Simulation summary

r2SCAN meta-GGA predicts that SmTl (Pm-3m) has a net moment of 2.93 μB/atom.